compound, symmetry, system, method, remark, result
polar orthorhombic Hf0.75Zr0.25O2 (space group 29) with cation-site Al at 6.25% and compensating O vacancies on 1.56% of the O sublattice, -, "stress-free, Hf23Zr7Al2O63 SQS supercell, one configuration", r2SCAN+rVV10, -, mean static permittivity (at fixed strain) 23.8; static permittivity along the long axis a (at fixed strain) 19.5; static permittivity along b (at fixed strain) 24.1; static permittivity along the polar axis c (at fixed strain) 27.7
t-phase ZrO2 (space group P42/nmc) with 6.25 cation% Sn, -, "on a (001) polar-phase template at 0% epitaxial strain, in its own energetically favored orientation, one Zr30Sn2O64 quasirandom configuration", r2SCAN+rVV10, -, mean Bader charge of Sn 2.58 e; mean Bader charge of Zr 2.70 e; mean Bader charge of O -1.34 e
"CoSi2(111) without adsorbates, its outer trilayer consisting of one Co plane between two Si planes", -, "In atom (in CH3In; bonded to C, and to 3 Si and 3 Co of the surface) of reacted InMe3 (split into CH3In (on Co and Si), CH3 (on Co and Si) and CH3 (on Si)), adsorbate coverage of 0.91 per nm²", PBEsol ΔSCF on r2SCAN+rVV10 geometries, "its lab check passed, but had no case like this; its calibration, in a metal, may not carry over; other products may be lower", "core-level In 3d5/2 binding energy (from the Fermi level, calibrated to one measured line) 443.99 eV"
"NH2/NH-terminated β-Si3N4(0001) (6.0 and 6.0 nm⁻², respectively)", -, "etch step (*N)2(*NH)SiF + HF(g) → (*N)(*NH)SiF2 + *NH (HF breaking the Si-N back bond (to *N)), surface area of 1.50 nm² per cell", transition-state theory on RPBE//r2SCAN+rVV10, r2SCAN+rVV10 missed its lab check on barriers, "log10 of the rate of crossing the barrier in s⁻¹ (from the gas at 1 Torr, per free site, 250 °C) -8.9; log10 of the rate of crossing the barrier in s⁻¹ (from the gas at 1 Torr, per free site, 600 °C) -4.6; log10 of the rate constant of crossing the barrier in s⁻¹ (from the adsorbed state, 25 °C) -13.3; log10 of the rate constant of crossing the barrier in s⁻¹ (from the adsorbed state, 250 °C) -2.4; log10 of the rate constant of crossing the barrier in s⁻¹ (from the adsorbed state, 600 °C) 3.4"
Ge, -, "nearest-neighbor Bi_Ge–S_Ge pair, at the measured lattice, charge -1, Cs symmetry, local vibrational mode: the highest of 2, an asymmetric Ge-S-Ge stretch", DFT (r2SCAN), -, isotope shift of the harmonic wavenumber (³⁴S in place of ³²S at the defect's S) -8.6 cm-1
oxygen vacancy near the a-HfO2/a-SiO2 interface (model 2), -, "1.0 Å into the amorphous HfO2 from interface 1, total charge +2, reaction: H in the O vacancy + H on a nearby anion → the vacancy + H2", DFT (r2SCAN), one path at one site in one model; the reactants have a lower arrangement; only H's modes are counted; not checked against measurements, zero-point correction to the forward barrier (with hydrogen) -0.111 eV; zero-point correction to the forward barrier (with deuterium) -0.078 eV; zero-point correction to the reverse barrier (with hydrogen) -0.056 eV; zero-point correction to the reverse barrier (with deuterium) -0.040 eV; zero-point correction to the reaction energy (with hydrogen) -0.055 eV; zero-point correction to the reaction energy (with deuterium) -0.039 eV
gaseous Ru(CO)4(thf), -, name: tetracarbonyl(tetrahydrofuran)ruthenium, binary-encounter-Bethe (BEB) theory on G0W0 levels//ωB97X-D3(BJ), not checked against measurements, total electron-impact ionization cross section at 8 eV 0.135 Å²; total electron-impact ionization cross section at 10 eV 0.983 Å²; total electron-impact ionization cross section at 12 eV 2.09 Å²; total electron-impact ionization cross section at 15 eV 4.10 Å²; total electron-impact ionization cross section at 20 eV 10.0 Å²; total electron-impact ionization cross section at 30 eV 19.6 Å²
amorphous indium gallium zinc oxide with an atomic ratio of In:Ga:Zn = 2:1:2, -, "O atom (bonded to 2 In, 1 Ga and 1 Zn; 3.93 Å from the defect) at an O vacancy (charge +2; the missing O was bonded to 2 In and 1 Zn; nearest metals In at 2.3 Å, Zn at 2.6 Å, Zn at 2.8 Å, In at 2.9 Å and Zn at 3.2 Å)", DFT (r2SCAN), "not checked against measurements; a learned potential made the glass; without the cell's charged background, about 0.2 eV higher per unit of positive charge; with the core hole its sign may differ", initial-state O 1s binding-energy shift (relative to its element's mean in the defect-free film) 0.24 eV; initial-state O 1s binding-energy shift (relative to the same atom without the defect) -0.24 eV
atomic H on N-precovered Ir(111) (3.7 N/nm²), -, in-plane cell area 1.61 nm², RPBE//rev-vdW-DF2, the same calculation in rev-vdW-DF2 missed its lab check on clean surfaces; the clean surface's cell may differ in width, change in adsorption energy from the clean surface (positive if weaker) 0.06 eV
dissociation of adsorbed N2H4 into adsorbed NH2NH and H on F-precovered Mo(321) (10.8 F atoms per nm²), -, in-plane cell area 1.11 nm², harmonic transition-state theory on r2SCAN+rVV10//rev-vdW-DF2, the same calculation in rev-vdW-DF2 missed its lab check on clean surfaces' barriers, "log10 of the backward rate constant in s⁻¹ (300 °C, per site at unit coverages) 2.7"
non-crystalline In-Zn oxide of metal composition In:Zn = 1:3, -, "O atom (bonded to 1 In and 4 Zn; to 1 In and 3 Zn without the defect; 3.64 Å from the defect) at an O vacancy holding one H (charge -1; as H on metal; the missing O was bonded to 2 In and 2 Zn; nearest metals Zn at 1.9 Å, In at 1.9 Å, Zn at 2.1 Å, In at 2.4 Å and Zn at 2.7 Å)", DFT (r2SCAN), "such values missed their lab check; a learned potential made the glass; it may ionize in a larger cell; metals trap two of the electrons, and in HSE06 such forms are almost never as stable as charge +1", quadrupole coupling C_Q of ¹⁷O 2.24 MHz; field-gradient asymmetry η 0.77
Ta2N, P-31m, "antimony diffusing by the vacancy mechanism, on the Ta sublattice, in a pair with one Ta vacancy", PBEsol on r2SCAN geometries, the same calculation in r2SCAN missed its lab check, activation energy of diffusion at a fixed vacancy concentration 2.93 eV
amorphous In-Zn oxide (In:Zn = 1:1), -, "In atom (bonded to 6 O at 2.14 to 2.53 Å), defect-free, quenched sample 7", HSE06 on r2SCAN geometries, "such values missed their lab check, which had only other elements; a learned potential made the glass", quadrupole coupling C_Q of ¹¹⁵In 242 MHz
S-on-O substitution near the interface between an amorphous HfO2 overlayer and a MoS2 monolayer, -, "within a-HfO2, 0.9 Å beyond interface 2, first shell of 3 Hf", HISS, one site in one model; one charge is only metastable; includes a wider rearrangement of the stack; not converged with the cell's size; an unsure charge correction; the same calculation in HSE06 missed its lab check, transition level above valence band of monolayer MoS2 (+6/+4) 2.33 eV
"Zn-doped SiGe (F-43m, 7.3×10²⁰ cm⁻³, 3.12% of Ge sites substituted)", -, "ordered alloy, neutral dopants in a periodic supercell, undoped r2SCAN lattice parameters, -43m site symmetry", DFT (r2SCAN), not checked against measurements, mean nearest-neighbor distance of Zn 2.364 Å; displacement of Zn from the lattice site 0.00 Å; mean nearest-neighbor distance of the replaced atom in the undoped host 2.402 Å
amorphous indium gallium zinc oxide with an atomic ratio of In:Ga:Zn = 3:2:1, -, "12 O atoms (those within 4 Å of the defect) at an O vacancy (charge 0; the missing O was bonded to 2 In, 1 Ga and 1 Zn; nearest metals Ga at 1.5 Å, In at 2.1 Å, In at 2.6 Å, Zn at 2.9 Å and Zn at 3.0 Å)", DFT (r2SCAN), not checked against measurements; a learned potential made the glass, mean initial-state O 1s binding-energy shift (relative to the same atoms without the defect) -0.03 eV
baddeleyite-type HfO2, -, "P_O, threefold O site, charge -1, P relaxed off-site, no free-carrier scattering, 1×10²⁰ cm⁻³, axes a < b < c", HSE06 (partly with r2SCAN force constants) + T-matrix and Boltzmann transport, the same calculation in r2SCAN missed its lab check on dopants that give free carriers; the defect's scattering is probably a little low; the host's anharmonic force constants fit less well than usual, lattice thermal conductivity at 300 K (along a) 10.3 W/(m K); lattice thermal conductivity at 300 K (along b) 10.8 W/(m K); lattice thermal conductivity at 300 K (perpendicular to a and b) 8.96 W/(m K)
α-cristobalite SiO2(101) with a single-silanol surface concentration of 4.9 × 10¹⁴ cm⁻², -, "reaction O-SiH2(NEt2)* + H2O2 → O-SiH2(OOH)* + HNEt2 (co-reactant's ligand exchange; following O-H* + SiH2(NEt2)2 → O-SiH2(NEt2)* + HNEt2; the grafted Si is bonded to one O of the surface), in-plane supercell area of 1.63 nm²", RPBE//r2SCAN+rVV10, r2SCAN+rVV10 missed its lab check on barriers; other bonds change too, "activation barrier (from the adsorbed state) 0.80 eV; transition-state energy (relative to the separated reactants) 0.50 eV; reverse barrier (from the adsorbed products) 1.15 eV; overall barrier (largest rise from any state to a later one, desorption included) 0.80 eV"
beta-Ga2O3, C2/m, "nearest-neighbor In_Ga–V_Ga pair, charge -2, spin 1/2, on the Ga site with 4 O at a mean 1.84 Å and the Ga site with 6 O at a mean 2.00 Å, about Cs symmetry, nucleus: Ga with 6 O at 1.93 to 2.06 Å, part of the defect, 3.59 Å from the atom with the most spin", hybrid DFT (HSE06), the isotropic part lacks core polarization, principal ⁶⁹Ga hyperfine value (smallest in size) -0.45 MHz; principal ⁶⁹Ga hyperfine value (middle in size) -1.66 MHz; principal ⁶⁹Ga hyperfine value (largest in size) -1.73 MHz
non-crystalline In-Zn oxide of metal composition In:Zn = 2:1, -, "O atom (neighbours Zn at 1.92 Å (which has 4 O), In at 2.05 Å (5 O), In at 2.12 Å (5 O); 2.5 Å from the defect) at an O vacancy (charge +2; the missing O was bonded to 3 In and 1 Zn; nearest metals In at 2.3 Å, In at 2.5 Å, In at 2.6 Å, In at 2.8 Å and Zn at 2.9 Å), 1 eV smearing, energy calibration from the experimental ZnO peak position", r2SCAN with a full core hole, not checked against measurements; a learned potential made the glass; includes a lasting rearrangement of the glass, peak cross-section of the O K-edge absorption (1st of 5 peaks) 0.81 Mb; peak cross-section of the O K-edge absorption (2nd of 5 peaks) 0.78 Mb; peak cross-section of the O K-edge absorption (3rd of 5 peaks) 0.66 Mb; peak cross-section of the O K-edge absorption (4th of 5 peaks) 0.53 Mb; peak cross-section of the O K-edge absorption (5th of 5 peaks) 0.39 Mb
"Hf(NEtMe)4 adsorbed on fluorinated rutile SnO2(110), with 4.7 terminal F and 4.7 bridging F per nm²", -, "non-dissociative adsorption, θ = 0.58 nm⁻²", r2SCAN+rVV10, "a lower structure may have been missed; at best metastable, as a reacted form is lower in r2SCAN+rVV10", shortest bond from adsorbate Hf to surface F 2.15 Å; largest change in Hf-N bond length on adsorption 0.235 Å; largest change in C-N bond length on adsorption 0.022 Å; largest change in C-H bond length on adsorption -0.015 Å
hydroxylated wurtzite ZnO(0001) (5.6 bridging OH/nm²), -, "surface O atom (bonded to Zn, and to Zr of the adsorbate; 0.6 Å above the adsorbate-free surface's top heavy atom) beside the adsorbed product of the step O-H* + ZrCp(NMe2)3 → O-Zr(C5H5)(NMe2)2* + HNMe2, adsorbate coverage of 0.92 per nm²", r2SCAN on r2SCAN+rVV10 geometries, the slab has an unscreened polarization field; the product may have lower forms, "Bader charge of O (ground state) -1.19 e; Bader charge of O (with the core hole, counting its charge) -0.74 e"
ruthenium on the Ni sublattice at the Σ3 (111)[1-10] symmetric tilt grain boundary in NiAl with the CsCl structure, -, number of solute atoms per unit GB area = 3.52 nm⁻², PBEsol + Landauer transport, the same calculation in r2SCAN missed its lab check on pure metals' clean boundaries; may not be converged, specific resistance added to the clean boundary's 0.192 fΩ m²; specific resistance 0.871 fΩ m²; mean electron reflection probability 48.6 %; Landauer conductance per area 0.5577 ×10¹⁵ S/m²
bare GaN(10-10) surface, -, "C atom (bonded to H, O and 2 C) of intact adsorbed AlMe2(OiPr), adsorbate coverage of 1.01 per nm²", r2SCAN ΔSCF on r2SCAN+rVV10 geometries, "not checked against measurements; at best metastable, as a reacted form is lower", "core-level C 1s binding-energy shift (relative to C bonded to H, O and 2 C in gaseous AlMe2(OiPr)) -0.54 eV; initial-state part of the C 1s shift (relative to C bonded to H, O and 2 C in gaseous AlMe2(OiPr)) 0.71 eV; final-state (screening) part of the C 1s shift (relative to C bonded to H, O and 2 C in gaseous AlMe2(OiPr)) -1.25 eV"